With r2SCAN, we obtain for Ti8CoCu3 [P4/mmm] a number of 3d electrons per titanium atom in filled states of 3.0, a centre of gravity of the occupied Ti 3d states with respect to the Fermi energy of -1.43 eV, a number of 3d electrons per cobalt atom in filled states of 7.8, a centre of gravity of the occupied Co 3d states with respect to the Fermi energy of -2.39 eV, a number of 3d electrons per copper atom in filled states of 9.7 and a centre of gravity of the occupied Cu 3d states with respect to the Fermi energy of -3.52 eV. With r2SCAN+rVV10, we obtain for C26H22N4O2 [P-1] a B/G ratio of 2.68, a longitudinal wave velocity of 3.81 km/s, a shear-wave speed cs of 1.90 km/s, an average speed of sound of 2.13 km/s, a Debye temperature of 303 K and a glass limit of κ_lat of 0.97 W m⁻¹ K⁻¹. With r2SCAN+SOC, we obtain for AgLa3SiTe7 [P63] a magnitude of the valence-band spin splitting of 98 meV, a valence-band spin-splitting strength αv of 0.26 eV Å and a spin splitting ΔCB of 1 meV. Calculations on Ag4Te3Se2 [C2/m] with r2SCAN+rVV10 yield a mean net atomic charge of Ag from Bader analysis of 0.24 e, a mean net atomic charge of Te from Bader analysis of -0.02 e and a mean net atomic charge of Se from Bader analysis of -0.44 e.